DFT results

AlN glass, Cu interstitial defect | HSE (remark: this method missed its lab check in oxides; a learned potential made the glass; only 3 of 6 sites gave a value) | standard deviation over sites of the vertical charge transition level above the VBM, charge 0 to -1 0.60 eV
In2O3 glass, S-for-O substitution | HSE (remark: this method missed its lab check; a learned potential made the glass; often inside a band) | standard deviation over sites of the vertical charge transition level above the VBM, charge +1 to +2 0.34 eV | standard deviation over sites of the vertical charge transition level above the VBM, charge +1 to 0 0.18 eV